{"compound": "GeSi2O6", "space_group": "C222", "system": "-1% uniaxial strain along [001]", "method": "PBE0", "calculated lowest direct band-gap energy E_dir [eV]": 7.494}
{"compound": "Cs2SiF6", "space_group": "Fm-3m", "method": "r2SCAN+D3(BJ)-ATM", "calculated lowest direct band-gap energy E_dir [eV]": 8.183}
{"compound": "Ca3AsPO8", "space_group": "R3m", "system": "+3% uniaxial strain along [11-20], other dimensions held", "method": "PBE", "calculated lowest direct band-gap energy E_dir [eV]": 4.184}
{"compound": "Cd2HgTe3", "space_group": "Imm2, #44", "method": "B3PW91", "calculated lowest direct band-gap energy E_dir [eV]": 0.922}